r2SCAN gives monoclinic Y2Fe2C3 in C2/m a plasma frequency of 1.41 eV, a square root of the mean-square Fermi velocity of 1.57 ×10⁵ m/s, a bulk resistivity × electron mean free path of 42.9 ×10⁻¹⁶ Ω m², a lowest Drude plasma frequency of 1.23 eV, a ħω_p (max) of 1.62 eV and a ρλ product along the best axis of 33.8 ×10⁻¹⁶ Ω m².

r2SCAN gives tetragonal Li2Ag2Au2InAl in P-4m2 a d_NN(Au–Al) of 2.67 Å, a d_NN(Li–Au) of 2.67 Å, a d_NN(Li–Ag) of 2.70 Å and a d_NN(Ag–In) of 2.86 Å.

r2SCAN+rVV10 gives triclinic C18H32MnN2O8P2 in P-1 an on-site magnetic moment m_Mn of 4.18 μB.

r2SCAN gives orthorhombic ScMoB2 in Amm2 an average interband dielectric loss factor ε″ over the 800–2500 nm band of 8.6.

r2SCAN predicts that cubic BaNiAl in P2_13 has a barium 5d density of states at the Fermi energy per eV per barium atom of 0.60, a nickel 3d density of states at the Fermi energy per eV per nickel atom of 0.48 and an aluminum 3p density of states at the Fermi energy per eV per aluminum atom of 0.82.

r2SCAN gives monoclinic ordered Ba0.2Sr0.5Ca0.3 in C2/m a mean net atomic charge of Ba from Bader analysis of 0.35 e, a mean net atomic charge of Sr from Bader analysis of 0.23 e and a mean net atomic charge of Ca from Bader analysis of -0.48 e.

r2SCAN+U predicts that orthorhombic CuOsF7 in Imma has a largest sphere-integrated spin magnetisation of 1.37 μB, an avg. spin splitting (VBM − 1 eV to VBM) of 0.022 eV, an average spin splitting in the lowest 1 eV of unoccupied states of 0.035 eV and a total energy of the lowest non-AM ordering minus that of the lowest AM ordering of 0.5 meV per magnetic atom.

r2SCAN+U predicts that CoMoO3(SeO3)·H2O in P-1 has a 45 component of the elastic stiffness tensor in Voigt notation of -14.1 GPa, a 46 component of the elastic stiffness tensor in Voigt notation of 1.3 GPa and a 56 component of the elastic stiffness tensor in Voigt notation of 0.2 GPa.

r2SCAN gives orthorhombic VWP2 in Pmc2_1 a 3d-projected electron count per V site in the occupied bands of 4.0, an occupied V 3d band centre relative to E_F of -2.37 eV, a 5d-projected electron count per W site in the occupied bands of 5.2, an occupied W 5d band centre relative to E_F of -3.46 eV, a 3p-projected electron count per P site in the occupied bands of 3.6 and an occupied P 3p band centre relative to E_F of -4.68 eV.

r2SCAN predicts that orthorhombic Sr2Cu5Al5 in Pmmm has a 3d-projected electron count per Cu site in the occupied bands of 9.8, an occupied Cu 3d band centre relative to E_F of -3.26 eV, a 3p-projected electron count per Al site in the occupied bands of 2.7 and an occupied Al 3p band centre relative to E_F of -2.86 eV.

r2SCAN predicts that tetragonal MgW2Rh9 in P4/mmm has a L* (CIELAB colour) of 85, a CIELAB red-green coordinate a* of -1, a color parameter b* of -4 and a C* (CIELAB color) of 4.

r2SCAN+U predicts that monoclinic Mn5SnO8 in C2 has a formation energy per atom of -1.95 eV per atom.